MoS3 in P63 by LDA => mean atomic volume 19.5 A^3/atom
Ca2ZnNi2 in Immm by PBEsol => ΔEf -0.22 eV/atom
Ti3ZrRu4 in Pmmm by LDA => ΔEf -0.69 eV/atom
B3 beryllium monosulfide, -1.5% biaxial strain in the (111) plane, other dimensions held by HSE06 => calculated energy band gap 4.05 eV [measured: unstrained BeS (F-43m): band gap 5.5 eV]
MgCdSn2Bi4 in I-4 by r2SCAN+rVV10 => N(E) within ~0.2 eV of EF 0.030 states/eV per atom
LaIrSiO in P4/nmm by MACE-MPA-0 (machine-learned potential) => wavenumber of the lowest-lying optical phonon at the Brillouin zone centre (negative if imaginary) 61.58 1/cm
KSrSb in P4/nmm by PBEsol (remark: without LO-TO splitting) => highest Γ-point phonon frequency 140 1/cm
Rh2AuGe in P4/mmm by LDA => N(E) within ~0.2 eV of EF 0.733 states/eV per atom, mean Fermi velocity ⟨vF⟩ 2.938 10⁵ m/s
Nb3MoRu2 in Cmmm, -0.75% biaxial strain in the (001) plane by HSE06 => calculated energy band gap 0.00 eV
TiNbW2N4 in Pmm2 by LDA (remark: doubtful: it includes the strain energy of another functional's geometry) => ΔEf -1.46 eV/atom
KNaCdS2 in I-4m2 by WC => reciprocal of the direction-averaged inverse hole effective mass 0.718 m₀
NbMoPd in P4/nmm, +2% biaxial strain in the (001) plane, other dimensions held by HSE06 => calculated energy band gap 0.00 eV
Hf4AsSnN2 in P-6m2 by PBEsol => ΔEf -1.27 eV/atom
Cd3Hg2S4Te in Imm2 by HISS+SOC => calculated Eg (direct) 0.923 eV
AlAu in Cm by r²SCAN => average distance from the Au site to its 12 nearest neighbors 2.894 Å
TlGaSSe in P63mc, +1.2% biaxial strain in the (0001) plane by SCAN+rVV10 => E_strain 2.152 meV per atom, direction-averaged in-plane stress σip (positive for tension) 1.123 GPa